Calculated properties

Compound & Symmetry & Case & Functional & Remark & Result \\
\hline
BiMnSbTe$_{4}$ & - & two-dimensional (2D) nanosheet, +3.6% biaxial strain in its plane & r2SCAN+rVV10 & - & directionally averaged hole effective mass (harmonic mean) 0.442 m₀; maximum site-projected spin moment 4.389 Bohr magnetons \\
trigonal N$_{2}$PbSi & P3m1, no. 156 & -1% biaxial strain in the (0001) plane & DFT-LDA & - & directionally averaged hole effective mass (harmonic mean) 0.400 m₀ \\
orthorhombic Mo$_{3}$Te$_{8}$W & Pmm2, no. 25 & - & DFT-LDA & doubtful & directionally averaged hole effective mass (harmonic mean) 1.495 m₀ \\
cubic C$_{4}$SiSn$_{3}$ & P$\bar{4}$3m, no. 215 & +1.6% biaxial strain in the (001) plane & GGA-PBEsol & - & directionally averaged hole effective mass (harmonic mean) 0.497 m₀ \\
orthorhombic BaO$_{6}$PbZr$_{2}$ & Pmm2, no. 25 & +1% uniaxial strain along [001], other dimensions held & GGA-PBEsol & - & directionally averaged hole effective mass (harmonic mean) 0.721 m₀; energy relative to the unstrained structure 0.941 meV per atom; applied uniaxial stress (σ > 0 for tension) 2.304 GPa \\
orthorhombic NbO$_{6}$ScSr$_{2}$ & Pmm2, no. 25 & - & GGA-PBEsol & doubtful & directionally averaged hole effective mass (harmonic mean) 1.454 m₀ \\
layered perovskite KLaO$_{4}$Ti & - & - & r2SCAN meta-GGA & doubtful & directionally averaged hole effective mass (harmonic mean) 4.676 m₀ \\
orthorhombic OP$_{2}$Si$_{2}$ & Cmc2$_{1}$, no. 36 & - & PBE+D4 & - & directionally averaged hole effective mass (harmonic mean) 0.630 m₀ \\